DFT results

Formula & Case & Method & Remark & E_f vs. bulk Sc [eV] & Weakening of adsorption relative to the clean surface (positive if weaker) [eV] \\
\hline
atomic Sc adsorbed on Al/Sc-terminated Al3Sc(111) precovered with 12.1 N per nm² & 1.16 nm² cell & optB88-vdW//rev-vdW-DF2 & the same calculation in rev-vdW-DF2 missed its lab check on clean surfaces; the surface itself rearranges; the layer rearranges into a higher form than its reference, and a lower one may exist; the layer has a lower arrangement that the search missed; may include a further rebuilding of the surface & -2.03 & -2.47 \\